Crystal  Case  Theory  Remark  Change in work function due to adsorption [eV]  Highest unscaled harmonic adsorbate frequency ω_max [cm-1]
MoO2F2 adsorbed on the Mo(110) surface precovered with 14.3 × 10^14 Al atoms/cm²  A = 1.12 nm²  rev-vdW-DF2  an adsorbed state may be short-lived; it may split as it lands  0.19  645